ordered Cs0.2K0.8H (C2/m, monoclinic), biaxially strained by -1.5% in the (001) plane by GW (G₀W₀@PBEsol) -> theoretical smallest direct gap 5.088 eV